Fm-3m Pd(110) on P63mc BeO(11-20), fit 3; r2SCAN+rVV10 (remark: this method failed a lab check: work of separation); W_sep: 0.942 J m-2
P63mc BeO(10-10) on Pna21 ZnGeN2(120), fit 2; r2SCAN+rVV10; W_sep: 1.11 J m-2; minimum distance across the interface d_min: 1.75 Å; interfacial dipole energy: -0.643 eV
ZnF2(100) (P4_2/mnm) on top of Zr3N4(101) (Pnma); r2SCAN+rVV10; W_sep: 2.04 J m-2; minimum distance across the interface d_min: 1.91 Å; interfacial dipole energy: 1.19 eV
BeSe(110) (F-43m) on top of ZnS(110) (F-43m); r2SCAN+rVV10; W_sep: 1.44 J m-2; minimum distance across the interface d_min: 2.09 Å; interfacial dipole energy: 0.182 eV
KMgF3(110) (Pm-3m) on top of AlInP2(100) (P-4m2) [zincblende (110)], lattice match 2; r2SCAN+rVV10; W_sep: 1.24 J m-2; minimum distance across the interface d_min: 1.82 Å; interfacial dipole energy: -1.47 eV
MgI2(0001) (P-3m1) on top of Ag2GeS3(100) (Cmc2_1); r2SCAN+rVV10; W_sep: 0.212 J m-2; minimum distance across the interface d_min: 3.53 Å; interfacial dipole energy: -0.195 eV
TiAl(001) (P4/mmm) on top of CdF2(111) (Fm-3m); r2SCAN+rVV10 (remark: this method failed a lab check: work of separation); W_sep: 2.80 J m-2
Al2O3(100) (C2/m) on top of CaAl4O7(100) (C2/c); r2SCAN+rVV10; W_sep: 0.826 J m-2; minimum distance across the interface d_min: 1.89 Å; interfacial dipole energy: 0.970 eV
LiOH(001) (P4/nmm) on top of BeS(100) (F-43m); r2SCAN+rVV10; W_sep: 1.28 J m-2; minimum distance across the interface d_min: 1.71 Å; interfacial dipole energy: -4.58 eV
PtSb(10-10) (P6_3/mmc) on top of SrHfO3(001) (Pnma); r2SCAN+rVV10 (remark: this method failed a lab check: work of separation); W_sep: 0.672 J m-2
Pt2Si(101) (I4/mmm) on top of InN(10-10) (P6_3mc); r2SCAN+rVV10 (remark: this method failed a lab check: work of separation); W_sep: 2.34 J m-2
Pnma CaSc2O4(100) on P63mc Al4SiC4(10-10); r2SCAN+rVV10; W_sep: 1.54 J m-2; minimum distance across the interface d_min: 1.76 Å; interfacial dipole energy: -2.07 eV
P3221 SiO2(01-11) on P63mc CdSe(11-20); r2SCAN+rVV10; W_sep: 0.171 J m-2; minimum distance across the interface d_min: 2.08 Å; interfacial dipole energy: 0.102 eV
F-43m ZnTe(110) on P-3m1 SrMg2Bi2(0001); r2SCAN+rVV10; W_sep: 0.474 J m-2; minimum distance across the interface d_min: 2.75 Å; interfacial dipole energy: 0.844 eV
SiO2(001) (P4_12_12) on top of Ge4As2Te7(0001) (R-3m); r2SCAN+rVV10; W_sep: 0.780 J m-2; minimum distance across the interface d_min: 2.27 Å; interfacial dipole energy: 2.64 eV
TmMg(100) (Pm-3m) on top of SrO(100) (Fm-3m); r2SCAN+rVV10 (remark: this method failed a lab check: work of separation); W_sep: 1.79 J m-2
SrS(100) (Fm-3m) on top of Cu2HgSiTe4(001) (I-42m); r2SCAN+rVV10; W_sep: 0.613 J m-2; minimum distance across the interface d_min: 2.25 Å; interfacial dipole energy: -1.16 eV
Ag(100) (Fm-3m) on top of NbB(010) (Cmcm); r2SCAN+rVV10; W_sep: 2.70 J m-2; minimum distance across the interface d_min: 2.73 Å; Φ(Ag) − Φ(NbB): 0.228 eV
F-43m ZnS(110) on R-3m CdCN2(11-20), fit 2; r2SCAN+rVV10; W_sep: 0.646 J m-2; minimum distance across the interface d_min: 2.02 Å; interfacial dipole energy: 1.15 eV
Ir(110) (Fm-3m) on top of NiS(02-21) (R3m); r2SCAN+rVV10; W_sep: 3.23 J m-2; minimum distance across the interface d_min: 2.24 Å; Φ(Ir) − Φ(NiS): -0.404 eV
Fm-3m Pt(111) on Fddd TiGe2(010), fit 4; r2SCAN+rVV10; W_sep: 4.26 J m-2; minimum distance across the interface d_min: 2.38 Å; Φ(Pt) − Φ(TiGe2): 1.03 eV
TiN(100) (Fm-3m) on top of Be(10-11) (P6_3/mmc), lattice match 2; r2SCAN+rVV10; W_sep: 1.71 J m-2; minimum distance across the interface d_min: 1.74 Å; Φ(TiN) − Φ(Be): -2.32 eV
CoSn2(110) (I4/mcm) on top of MgSb2O6(101) (P4_2/mnm); r2SCAN+rVV10 (remark: this method failed a lab check: work of separation); W_sep: 1.42 J m-2
ScNbO4(11-1) (P2/c) on top of InTaO4(11-1) (P2/c), lattice match 3; r2SCAN+rVV10; W_sep: 2.56 J m-2; minimum distance across the interface d_min: 1.97 Å; interfacial dipole energy: -0.157 eV
SnO(001) (P4/nmm) on top of HfZrO4(001) (P-1) [baddeleyite (001)]; r2SCAN+rVV10; W_sep: 0.830 J m-2; minimum distance across the interface d_min: 2.94 Å; interfacial dipole energy: -0.783 eV
Sr(0001) (P6_3/mmc) on top of TiRu(111) (Pm-3m); r2SCAN+rVV10; W_sep: 2.69 J m-2; minimum distance across the interface d_min: 3.14 Å; Φ(Sr) − Φ(TiRu): -1.49 eV
BaTiO3(100) (P4mm) on top of BaWO4(001) (I4_1/a); r2SCAN+rVV10; W_sep: 1.10 J m-2; minimum distance across the interface d_min: 2.18 Å
Zr(0001) (P6_3/mmc) on top of Pt(111) (Fm-3m); r2SCAN+rVV10; W_sep: 5.85 J m-2; minimum distance across the interface d_min: 2.54 Å; Φ(Zr) − Φ(Pt): -1.46 eV
Fm-3m PbS(100) on Pbca PdSe2(001); r2SCAN+rVV10; W_sep: 0.455 J m-2; minimum distance across the interface d_min: 3.35 Å; interfacial dipole energy: -0.414 eV
P63/mcm Hf5Si3(10-10) on P63mc AlN(11-20); r2SCAN+rVV10 (remark: this method failed a lab check: work of separation); W_sep: 3.00 J m-2
MoS2(0001) (R3m) on top of KAgO(101) (I4/mmm); r2SCAN+rVV10; W_sep: 0.261 J m-2; minimum distance across the interface d_min: 3.00 Å; interfacial dipole energy: 1.89 eV
BeO(10-10) (P6_3mc) on top of Ba3TiS5(001) (I4/mcm); r2SCAN+rVV10; W_sep: 0.652 J m-2; minimum distance across the interface d_min: 2.08 Å; interfacial dipole energy: 0.674 eV